Calculated properties

Compound	Space group	System	Theory	Remark	Result
BH₃ on Si₀.₅Ge₀.₅(100)-(2×1):H, one H on every dimer atom	-	not dissociated, surface concentration 0.82E14 cm-2	RPBE-D3//r²SCAN+rVV10	not checked against measurements; one random arrangement of the alloy	E_ads (vs. ½ B₂H₆) 0.21 eV
a-HfO₂	-	one H2 molecule	PBE0-D3(BJ) on r²SCAN+rVV10 geometries	not checked against measurements; a learned potential made the glass; for the intact gas, which may also react with the glass	insertion energy at the most favorable site (from the gas phase, negative when bound, median across 5 cells) 0.13 eV
Pd₂Si	P6̄2m, no. 189	randomly distributed Si vacancies, c = 3.2/100 per lattice site, or 10% relative to Si sites only	r²SCAN on PBEsol geometries	many defects may have changed form on relaxing	electronic density of states at the Fermi energy, N(EF) 0.29 states/(eV atom)
non-crystalline Al₂O₃ with 7.2 surface OH groups per square nanometer	-	reaction C6H4N3* + H2 → benzotriazole + H* at a full inhibitor layer of benzotriazole (bound by benzotriazole + OH* → C6H4N3* + H2O; 3.6 per nm²), 1.11 nm² surface unit cell, gas-phase pressure of 10 Pa	transition-state theory on rev-vdW-DF2//r²SCAN+rVV10	r2SCAN+rVV10 missed its lab check on layers' densities and losses; one patch of a glass that a learned potential made; other bonds change too; the slab has a lower form	log10 of the backward rate constant (s⁻¹) at 250 °C 4.8; Ea for desorption of the gaseous product (Arrhenius, 250 °C) 1.17 eV; log10[k_des(product) (s⁻¹)] at 250 °C 6.8; log10 of the probability of reaction per gas-surface collision at 250 °C -18.4
gaseous LuCl3	-	name: lutetium trichloride	ωB97X-D3(BJ)	-	harmonic frequency ω_1 (of 6 modes, lowest first) 38 cm-1; harmonic frequency ω_2 (of 6 modes, lowest first) 79 cm-1; harmonic frequency ω_3 (of 6 modes, lowest first) 81 cm-1; harmonic frequency ω_4 (of 6 modes, lowest first) 346 cm-1; harmonic frequency ω_5 (of 6 modes, lowest first) 368 cm-1; harmonic frequency ω_6 (of 6 modes, lowest first) 368 cm-1
3C-SiC	F4̄3m, no. 216	Se dopant on a C site, q = +2, no scattering by free electrons or holes	PBEsol (partly with r²SCAN force constants) + T-matrix and Boltzmann transport	the same calculation in r2SCAN missed its lab check on dopants that give free carriers; the defect's scattering is probably a little low; may not be converged in the phonon mesh; rough, as it's largely extrapolated to long waves	κL at 300 K with 1 × 10²¹ defects/cm³ 71.8 W/m-K
third transition state of HF₂⁻ attack on the silicon nitride model cluster Si(NH₂)₂F-NHSiH₃ in aqueous solution (Si–N cleavage pathway)	-	no further explicit waters, etchant at 1 mol/L, associative path; at this point: Si-N breaks	B3LYP-D4/C-PCM	-	distance between the central Si and the leaving N 2.892 angstrom; imaginary-mode frequency νi (magnitude) 90 cm-1
amorphous SiO2 with 4.1 OH per nm²	-	intact adsorbed EtI, coverage 0.69 per nm²	r²SCAN on r²SCAN+rVV10 geometries	one small patch, and a learned potential made the glass; the surface is metastable, as it has a lower form	vacuum-level shift upon adsorption (vs. the adsorbate-free surface) 0.38 eV
Cl on O's site in a stack of amorphous Al2O3 between Ru(0001) electrodes	-	2.0 Å from the electrode's outer plane at interface 1, at a site bonded to 2 Al + 1 Ru, 10.5×10¹³ per cm²	DFT-HSE06	one site in one model; the defect moves or rebonds away from this site; run without spin; only its sign was checked against measurements	electron barrier shift (positive for an increase in effective work function) -0.51 eV
gaseous CoI(CO)3⁺	-	doublet, cation of: tricarbonyliodocobalt	ωB97X-D3(BJ)	a ground state's spin is unsure	Co Hirshfeld charge 0.25 e; I Hirshfeld charge 0.08 e; minimum Hirshfeld charge on a single CO ligand 0.21 e; most positive Hirshfeld fragment charge of any coordinated CO 0.25 e; Co Hirshfeld spin population 1.12; I Hirshfeld spin population -0.10
clean Co(0001) surface	-	reaction HfCl4 → HfCl3* + Cl* at a full inhibitor layer of 3-hexyne (bound by hexyne → C6H9* + ½ H2; 3.4 per nm²), less one molecule per cell,, simulation cell cross-section 1.47 nm²	rev-vdW-DF2//r²SCAN+rVV10	not checked against measurements; the top may be a constrained point on the way into the layer	transition-state energy relative to the separated reactants -0.35 eV; increase in TS energy caused by the inhibitor, relative to the uninhibited surface, each at its best site 1.39 eV
antifluorite Rh₂P	-	-	RPBE//rev-vdW-DF2	not checked against measurements	harmonic formation enthalpy at 298 K relative to solid Rh and black P -0.757 eV/atom
Ru(0001) at a terrace loading of 4.0 F/nm²	-	etch step *RuO + *F → RuOF(g) (the Ru is an adatom, and takes F from the terrace), 1.01 nm^2 surface supercell	rev-vdW-DF2//r²SCAN+rVV10	not checked against measurements; a structure isn't fully relaxed; its electronic state is in doubt	surface reaction energy before product desorption 0.00 eV
amorphous In-Ga-O with In:Ga = 2:1	-	Ga atom (bonded to 5 O at 1.87 to 2.32 Å), pristine, quenched model 2	HSE06 on r²SCAN geometries	such values missed their lab check; a learned potential made the glass	⁷¹Ga quadrupolar coupling constant C_Q 23.0 MHz
fluorinated monoclinic ZrO₂(1̄11) surface at a F coverage of 18.0 nm⁻²	-	etch step *ZrF5 + *O + HF(g) + H2O(g) → *ZrF5-F + *O-H + H2O(g) (HF splitting its H-F bond over ZrF5 and O, with H2O as the proton's relay), 1.33 nm^2 surface supercell	HSE06-D3(BJ)//r²SCAN+rVV10	not checked against measurements; other bonds change too; the product isn't quite the equation's; the surface is metastable, as it has a lower form	ΔEr from isolated reactants to desorbed products 0.22 eV
Cl at the Σ3(111)[11̄0] coherent twin boundary in fcc Cu	-	substitutional solute on the Cu site, 3.01 atoms nm⁻²	r²SCAN + Landauer transport	this method missed its lab check on pure metals' clean boundaries; the solute hardly binds there; the solute's site lies off the boundary plane; may not be converged	increase in resistance-area product over the clean boundary 0.477 fΩ m²; specific resistance 0.502 fΩ m²; average reflection probability R 35.9 %; G/A (Landauer) 0.7148 ×10¹⁵ S/m²
bond scission in SiCl₂* yielding SiCl* + Cl* on TiSi₂(111) (Strukturbericht C54, Si-terminated, 17.6 preadsorbed Si* per nm²)	-	cell cross-section 1.36 nm^2	rev-vdW-DF2	this method missed its lab check on clean surfaces' barriers; the surface itself rearranges; the layer rearranges into a lower form than its reference; the layer has a lower arrangement that the search missed; the search may have missed a lower arrangement of the layer	activation energy from the adsorbed reactant 0.80 eV
amorphous InGaZnO4 of low density (5.53 g/cm³)	-	Ga atom (with a share of the trapped electrons; neighbours O at 1.85, 1.87 and 1.90 Å; nearest metal In at 2.65 Å; 1.79 Å from the defect) at an O vacancy (charge 0; the missing O was bonded to 3 In and 1 Ga; nearest metals In at 1.7 Å, Ga at 1.8 Å, In at 2.4 Å, In at 2.6 Å and Zn at 3.3 Å)	HSE06 on r²SCAN geometries	such values missed their lab check; a learned potential made the glass	⁷¹Ga quadrupolar coupling constant C_Q 9.8 MHz; asymmetry parameter of the nuclear quadrupole interaction 0.75
an extra Cu atom in amorphous Ru46W28N26	-	relaxed from the largest voids, mean over sites	RPBE on r²SCAN geometries	not checked against measurements; a learned potential made the glass; the glass settled further at some sites	dissolution energy relative to bulk Cu 0.49 eV
polar orthorhombic (Pca21) HfO2 with uncompensated vacancies on 1.56% of the O sites	-	(111) film at +2% biaxial strain, Hf32O63 cell	DFT-r2SCAN	not checked against measurements	⟨ε^S⟩, static relative permittivity 24.2; static dielectric constant normal to the film at fixed strain 22.3; one third of the trace of the optical dielectric tensor 4.86; εaa(0) at fixed strain, a being the long axis 20.4; static dielectric constant along b at fixed strain 26.5; static k value along the polar c axis at fixed strain 25.6
alpha-Ge	-	substitutional Ta, charge state -1, 2 unpaired electrons, free-carrier scattering neglected, defect concentration 1 × 10²⁰ cm⁻³	HSE06 (partly with r²SCAN force constants) + T-matrix and Boltzmann transport	the same calculation in r2SCAN missed its lab check on dopants that give free carriers; leaves out scattering by the defect's spin or reorientation; from a small supercell, whose images affect the defect strongly	lattice thermal conductivity κL at 300 K in the mass-only approximation for defect scattering 45.4 W/m-K; lattice thermal conductivity at 300 K with defect scattering from force-constant changes only 40.7 W/m-K
the gas-phase dissociative electron attachment e⁻ + SiMe2(iPr) → SiMe2 + iPr⁻	-	-	B2GP-PLYP-D3(BJ)//ωB97X-D3(BJ)	not checked against measurements	thermochemical threshold Eth(0 K) 2.72 eV
reaction in water of the OH⁻ anion with the silicon nitride model compound Si(NH₂)₂F-NHSiH₃ to break the Si–N bond	-	no further explicit waters, etchant at 1 mol/L, associative path	ωB97M-V/SMD//B3LYP-D4	this method missed its lab check; the change with temperature is unreliable; with so few waters the separated reactants lie too high, so the etchant seems too reactive; ωB97M-V's Si-N barriers are far below those from measured etch rates	Gibbs free energy barrier at 80 °C (largest rise from the reactants or any preceding minimum) 73.3 kJ/mol; common logarithm of the transition-state theory (TST) rate per bond per second in 1 molar etchant at 80 °C 2.0
Ir(111) with a quarter monolayer of O adsorbed at fcc hollows in a (2×2) pattern	-	O atom (bonded to H and C; donating an H bond to O) of intact adsorbed acetic acid, 0.98 nm⁻² coverage	RPBE ΔSCF on r²SCAN+rVV10 geometries	not checked against measurements; at best metastable, as a reacted form is lower	O 1s core-electron binding energy shift (ΔCEBE) from the O with bonded neighbours H and C in AcOH vapour, once the pre-adsorption work function is added to the surface value -1.40 eV